DFT results

Q: What does transition-state theory on rev-vdW-DF2//r2SCAN+rVV10 give for the reaction Ru(C6H6)(chd) → Ru(C6H6)* + chd (with further changes of bonds; Ru(C6H6)(chd) = (benzene)(1,3-cyclohexadiene)ruthenium) on methylated a-SiO$_2$ slab modeling SiOCH, bearing 2.8 Si-CH$_3$ groups and 1.4 OH groups per nm² (lateral cell area 1.45 nm², under 10 Pa of gas) (remark: this method missed its lab check on sticking probabilities; a lower path may exist; one patch of a glass that a learned potential made; other bonds change too; the adsorbed product is no minimum; the slab may have a lower form; with estimated vibrations)?
A: The log10 of the site-normalised net rate (s⁻¹) at 150 °C, parallel reactions not considered is -18.6, the log10 of the site-normalised net rate (s⁻¹) at 250 °C, parallel reactions not considered is -15.5, the log10 of the site-normalised net rate (s⁻¹) at 350 °C, parallel reactions not considered is -13.4 and the log10 of the site-normalised net rate (s⁻¹) at 450 °C, parallel reactions not considered is -11.9.

Task: estimate the transition-state theory on HSE06-D3(BJ)//r2SCAN+rVV10 result for the reaction Ru(EtCp)2 → Ru(EtCp)* + EtCp* (Ru(EtCp)2 = bis(ethylcyclopentadienyl)ruthenium) on hydroxylated monoclinic ZrO$_2$(-111) with 4.5 bridging OH nm⁻² (lateral cell area 1.33 nm², under 10 Pa of gas) (remark: r2SCAN+rVV10 missed its lab check on sticking probabilities; the product can fall back, so it assumes a further step that takes 1 s; the saddle may be that of another motion; with estimated vibrations).
Answer: log10 of the site-normalised net rate (s⁻¹) at 150 °C, parallel reactions not considered -23.0, log10 of the site-normalised net rate (s⁻¹) at 250 °C, parallel reactions not considered -20.8, log10 of the site-normalised net rate (s⁻¹) at 350 °C, parallel reactions not considered -19.9 and log10 of the site-normalised net rate (s⁻¹) at 450 °C, parallel reactions not considered -19.2

Q: What does transition-state theory on optB88-vdW//r2SCAN+rVV10 give for the reaction Mo(PhEt)2 → Mo(PhEt)* + PhEt* (Mo(PhEt)2 = bis(ethylbenzene)molybdenum) at a full inhibitor layer of butanethiol (bound by BuSH → C4H9S* + ½ H2; 5.9 per nm²) on bare (110) face of molybdenum (lateral cell area 1.54 nm², under 10 Pa of gas) (remark: not checked against measurements; a structure isn't fully relaxed; a surface atom is drawn up, over an unknown barrier; from a constrained structure, not a true saddle; the final products' energy is unknown; the top may be a constrained point on the way into the layer; with estimated vibrations)?
A: The log10 of the site-normalised net rate (s⁻¹) at 150 °C, parallel reactions not considered is -101.5, the log10 of the site-normalised net rate (s⁻¹) at 250 °C, parallel reactions not considered is -82.5 and the log10 of the site-normalised net rate (s⁻¹) at 350 °C, parallel reactions not considered is -69.6.

Q: What does transition-state theory on optB88-vdW//r2SCAN+rVV10 give for the reaction RuCp2 → C10H9Ru* + H* (by C-H scission, on the surface's metal atoms; RuCp2 = bis(cyclopentadienyl)ruthenium) on (2×2)-O/Ru(0001) with 1/4 ML of O at hcp sites (lateral cell area 1.01 nm², under 10 Pa of gas) (remark: r2SCAN+rVV10 missed its lab check on sticking probabilities; assumes that the H is carried off)?
A: The log10 of the site-normalised net rate (s⁻¹) at 150 °C, parallel reactions not considered is 4.2, the log10 of the site-normalised net rate (s⁻¹) at 250 °C, parallel reactions not considered is 4.2, the log10 of the site-normalised net rate (s⁻¹) at 350 °C, parallel reactions not considered is 4.1 and the log10 of the site-normalised net rate (s⁻¹) at 450 °C, parallel reactions not considered is 4.0.

Q: What does transition-state theory on r2SCAN+rVV10 give for the reaction EtOH → OEt* + H* (by O-H scission; EtOH = ethanol) on bare W(110) (1.13 nm² cell, gas at 10 Pa) (remark: this method missed its lab check on sticking probabilities)?
A: The log10 of the site-normalised net rate (s⁻¹) at 150 °C, parallel reactions not considered is 4.6, the log10 of the site-normalised net rate (s⁻¹) at 250 °C, parallel reactions not considered is 4.5, the log10 of the site-normalised net rate (s⁻¹) at 350 °C, parallel reactions not considered is 4.5 and the log10 of the site-normalised net rate (s⁻¹) at 450 °C, parallel reactions not considered is 4.5.

Task: estimate the transition-state theory on r2SCAN+rVV10 result for the reaction [C2H3O2]* + MoO2Br2 → Br* + [C2H3O2]MoO2Br* at a full inhibitor layer of acetic acid (bound by AcOH → C2H3O2* + ½ H2; 5.6 per nm²) on clean (100) surface of TiN (lateral cell area 1.78 nm², under 10 Pa of gas) (remark: not checked against measurements; from a constrained structure, not a true saddle; in the adsorbed product the ligand only bridges to the surface; the adsorbed precursor is ionized, so this holds only at about one per cell; the constraint may raise the top; the product can fall back, so it assumes a further step that takes 1 s; with estimated vibrations).
Answer: log10 of the site-normalised net rate (s⁻¹) at 250 °C, parallel reactions not considered -12.5, log10 of the site-normalised net rate (s⁻¹) at 400 °C, parallel reactions not considered -13.1 and log10 of the site-normalised net rate (s⁻¹) at 550 °C, parallel reactions not considered -13.5

Task: estimate the transition-state theory on optB88-vdW//r2SCAN+rVV10 result for the reaction O-H* + MoOF4 → O-MoOF3* + HF at a full inhibitor layer of acetylacetone (enol) (bound by Hacac + OH* → C5H7O2* + H2O; 3.6 per nm²), less one molecule per cell, on amorphous Al2O3 with 7.2 OH per nm² (1.11 nm² cell, gas at 10 Pa) (remark: not checked against measurements; from a constrained structure, not a true saddle; one patch of a glass that a learned potential made; the slab has a lower form; the top may be a constrained point on the way into the layer; with estimated vibrations).
Answer: log10 of the site-normalised net rate (s⁻¹) at 250 °C, parallel reactions not considered 3.6, log10 of the site-normalised net rate (s⁻¹) at 400 °C, parallel reactions not considered 2.6 and log10 of the site-normalised net rate (s⁻¹) at 550 °C, parallel reactions not considered 2.0

Q: What does transition-state theory on optB88-vdW//r2SCAN+rVV10 give for the reaction O-H* + MoCl5 → O-MoCl4* + HCl at a full inhibitor layer of butanethiol (bound by BuSH + OH* → C4H9S* + H2O; 3.3 per nm²) on amorphous HfO2 with 6.7 OH per nm² (1.19 nm² cell, gas at 10 Pa) (remark: not checked against measurements; from a constrained structure, not a true saddle; one patch of a glass that a learned potential made; the products lie above the transition state; with estimated vibrations)?
A: The log10 of the site-normalised net rate (s⁻¹) at 250 °C, parallel reactions not considered is -2.5, the log10 of the site-normalised net rate (s⁻¹) at 400 °C, parallel reactions not considered is -1.9 and the log10 of the site-normalised net rate (s⁻¹) at 550 °C, parallel reactions not considered is -1.9.

Q: What does transition-state theory on optB88-vdW//r2SCAN+rVV10 give for the reaction BuSH → SBu* + H* (by S-H scission, opening one of the surface's Si-Ge bonds; BuSH = butanethiol) on Si$_{0.5}$Ge$_{0.5}$(100)(2×1) at 1 ML H coverage (one H on each dimer atom) (lateral cell area 1.22 nm², under 10 Pa of gas) (remark: r2SCAN+rVV10 missed its lab check on sticking probabilities; a higher saddle may lie on the way; one random arrangement of the alloy; the product can fall back, so it assumes a further step that takes 1 s; the saddle covers only part of the step)?
A: The log10 of the site-normalised net rate (s⁻¹) at 150 °C, parallel reactions not considered is -8.0, the log10 of the site-normalised net rate (s⁻¹) at 250 °C, parallel reactions not considered is -6.8, the log10 of the site-normalised net rate (s⁻¹) at 350 °C, parallel reactions not considered is -7.3 and the log10 of the site-normalised net rate (s⁻¹) at 450 °C, parallel reactions not considered is -8.1.

Task: estimate the transition-state theory on optB88-vdW//r2SCAN+rVV10 result for the reaction PH2(tBu) → C4H10P* + H* (by P-H scission, with the H going to the surface's N, opening one of the surface's Si-N bonds; PH2(tBu) = (tert-butyl)phosphine) on a-Si$_3$N$_4$ with 4.3 NH$_2$/nm² and 4.3 NH/nm² (lateral cell area 1.16 nm², under 10 Pa of gas) (remark: r2SCAN+rVV10 missed its lab check on sticking probabilities; its edge-sharing tetrahedra may be unusually reactive; one patch of a glass that a learned potential made; the product can fall back, so it assumes a further step that takes 1 s; the slab has a lower form).
Answer: log10 of the site-normalised net rate (s⁻¹) at 150 °C, parallel reactions not considered -17.7, log10 of the site-normalised net rate (s⁻¹) at 250 °C, parallel reactions not considered -16.9, log10 of the site-normalised net rate (s⁻¹) at 350 °C, parallel reactions not considered -16.4 and log10 of the site-normalised net rate (s⁻¹) at 450 °C, parallel reactions not considered -16.0

Q: What does transition-state theory on rev-vdW-DF2//r2SCAN+rVV10 give for the reaction PhPO3H2 → C6H6O3P* + H* (by O-H scission; PhPO3H2 = phenylphosphonic acid) on bare Cu(111) (0.88 nm² cell, gas at 10 Pa) (remark: this method missed its lab check on sticking probabilities; assumes that the H is carried off)?
A: The log10 of the site-normalised net rate (s⁻¹) at 150 °C, parallel reactions not considered is 4.3, the log10 of the site-normalised net rate (s⁻¹) at 250 °C, parallel reactions not considered is 4.2, the log10 of the site-normalised net rate (s⁻¹) at 350 °C, parallel reactions not considered is 3.8 and the log10 of the site-normalised net rate (s⁻¹) at 450 °C, parallel reactions not considered is 3.3.

Task: estimate the transition-state theory on optB88-vdW//r2SCAN+rVV10 result for the reaction O-H* + Ru(dmbd)(CO)3 → O-Ru(CO)3(dmbd·H)* (Ru(dmbd)(CO)3 = tricarbonyl(2,3-dimethylbutadiene)ruthenium) on amorphous Ta$_2$O$_5$ film surface with an areal OH density of 4.7/nm² (lateral cell area 1.27 nm², under 10 Pa of gas) (remark: r2SCAN+rVV10 missed its lab check on sticking probabilities; a lower path may exist; one patch of a glass that a learned potential made; the product can fall back, so it assumes a further step that takes 1 s; the slab has a lower form).
Answer: log10 of the site-normalised net rate (s⁻¹) at 150 °C, parallel reactions not considered -1.4, log10 of the site-normalised net rate (s⁻¹) at 250 °C, parallel reactions not considered -3.7, log10 of the site-normalised net rate (s⁻¹) at 350 °C, parallel reactions not considered -5.5 and log10 of the site-normalised net rate (s⁻¹) at 450 °C, parallel reactions not considered -6.9

Task: estimate the transition-state theory on optB88-vdW//r2SCAN+rVV10 result for the reaction Ru(tmm)(CO)3 → Ru(tmm)(CO)2* + CO (Ru(tmm)(CO)3 = tricarbonyl(trimethylenemethane)ruthenium) at a full inhibitor layer of (dimethylamino)trimethylsilane (bound by SiMe3(NMe2) + H* → SiC3H9* + C2H7N; 2.8 per nm²), less one molecule per cell, on Cu$_2$O(100) slab with 5.6 bridge-bonded OH per nm² (native Cu oxide model) (lateral cell area 1.43 nm², under 10 Pa of gas) (remark: not checked against measurements; with estimated vibrations).
Answer: log10 of the site-normalised net rate (s⁻¹) at 150 °C, parallel reactions not considered -15.5, log10 of the site-normalised net rate (s⁻¹) at 250 °C, parallel reactions not considered -12.9 and log10 of the site-normalised net rate (s⁻¹) at 350 °C, parallel reactions not considered -11.1